{"formula": "cubic Ge", "sg": "#227", "case": "interstitial Pd at the perfect screw dislocation, Burgers vector 1/2⟨110⟩, line along ⟨110⟩, core structure: glide set, reconstructed with a double period, one defect per 16.1 Å of line", "xc": "r²SCAN", "distance from Pd to its nearest atom (in the bulk, charge 0) [Å]": 2.47, "Löwdin charge of Pd (in the bulk, charge 0) [e]": 0.37, "relaxation volume (in the bulk, charge 0) [Å³]": 15.0}
{"formula": "cubic Si", "sg": "#227", "case": "Pd on Si's site at the Lomer edge dislocation, Burgers vector 1/2⟨110⟩, line along ⟨110⟩, glide plane (001), core structure: 5/7 ring, one defect per 15.4 Å of line", "xc": "r²SCAN", "remark": "the crystal between the cell's cores is strongly sheared", "distance from Pd to its nearest atom (in the bulk, charge 0) [Å]": 2.34, "Löwdin charge of Pd (in the bulk, charge 0) [e]": 0.38, "relaxation volume (in the bulk, charge 0) [Å³]": -2.1}